Computed values

Within r2SCAN+rVV10, ordered BaHf₀.₅Zr₀.₅Se₃ in Fm-3m, cubic is found to have a cell volume per atom of 28.4 Å3/atom.